Computed values

* K2CuNbSe4 in Fddd: r²SCAN+rVV10 density 4.02 g/cm³, cohesion energy 4.03 eV per atom
* GdLuAl2 in P4/mmm: DFT (r2SCAN) density 7.08 g/cm³, cohesion energy 4.29 eV per atom, electronic DOS g(E_F) 0.36 per eV per atom
* HfTa4Ge3B in Cmcm: DFT-PBE density 13.24 g/cm³, cohesion energy 6.81 eV per atom, electronic DOS g(E_F) 0.41 per eV per atom
* Co4Mn5S8Cl2 in P-4m2: r²SCAN+rVV10 density 3.61 g/cm³, formation energy with respect to competing phases 57 meV/atom, cohesion energy 4.27 eV per atom
* B7O9F3 in R3: DFT-PBE density 0.87 g/cm³, cohesion energy 6.43 eV per atom
* TaMoO4 in I41md: DFT (r2SCAN) density 7.96 g/cm³, formation energy with respect to competing phases 53 meV/atom, cohesion energy 6.70 eV per atom
* Cs4Au2(CN)Cl in Cm: r²SCAN+rVV10 density 5.67 g/cm³, formation energy with respect to competing phases 41 meV/atom, cohesion energy 3.52 eV per atom
* RbAlTi3O8 in Amm2: DFT (r2SCAN) density 3.50 g/cm³, formation energy with respect to competing phases 26 meV/atom, cohesion energy 6.34 eV per atom
* Ca3Mg2N3I in R3m: DFT-PBE density 3.51 g/cm³, formation energy with respect to competing phases 63 meV/atom, cohesion energy 3.77 eV per atom
* KInSnS4 in P2/m: r²SCAN+rVV10 density 3.65 g/cm³, cohesion energy 3.65 eV per atom; vs measured: KInSnS4 (trigonal): density = 3.4399 g/cm³ (calculated from X-ray cell)
* PbF2 in P4/nmm: r²SCAN+rVV10 density 8.87 g/cm³, formation energy with respect to competing phases 24 meV/atom, cohesion energy 4.19 eV per atom; vs measured: PbF2 (PbCl2 type, Pnma): cohesive energy = 244.2 kcal/mol; PbF2 (phase not stated): density = 8.37 g/cm³ (given as specific gravity)
* Na3Cr4O12 in P1: r²SCAN+U density 2.85 g/cm³, formation energy with respect to competing phases 20 meV/atom
* MnSbF7 in Cmcm: r²SCAN+U density 4.16 g/cm³
* Li2MnN2 in P-3m1: DFT (r2SCAN) density 3.89 g/cm³
* VN2Br2 in Immm: r²SCAN+rVV10 density 3.68 g/cm³, formation energy with respect to competing phases 3 meV/atom, cohesion energy 4.32 eV per atom
* LiMnRuBr6 in P312: r²SCAN+U density 4.35 g/cm³, formation energy with respect to competing phases 7 meV/atom
* YHg2 in P6/mmm: DFT-PBE density 11.10 g/cm³, formation energy with respect to competing phases -1 meV/atom, cohesion energy 1.94 eV per atom, electronic DOS g(E_F) 0.65 per eV per atom
* ordered Cd0.5Zn0.5Te in R3m: r²SCAN+rVV10 density 5.74 g/cm³, formation energy with respect to competing phases 21 meV/atom, cohesion energy 2.51 eV per atom
* rutile-type manganous fluoride: r²SCAN+U+rVV10 density 3.94 g/cm³, formation energy with respect to competing phases -210 meV/atom; vs measured: density = 3.98 g/cm³ (single crystal)
* Cr2VO6 in Pna21: r²SCAN+U density 4.77 g/cm³
* AcF3 in P63/mmc: r²SCAN+rVV10 density 7.88 g/cm³, formation energy with respect to competing phases 13 meV/atom, cohesion energy 6.24 eV per atom; vs measured: AcF3 (LaF3 type, P-3c1): density = 7.88 g/cm³ (X-ray diffraction)
* CdFeS2 in I-42d: DFT (r2SCAN) density 4.35 g/cm³, formation energy with respect to competing phases 51 meV/atom, cohesion energy 3.54 eV per atom
* Sr(OH)2·2H2O in Cm: DFT (r2SCAN) density 2.57 g/cm³, formation energy with respect to competing phases 39 meV/atom, cohesion energy 3.91 eV per atom
* Cs3YF6 in Fm-3m: DFT (r2SCAN) density 4.08 g/cm³, formation energy with respect to competing phases 35 meV/atom, cohesion energy 4.68 eV per atom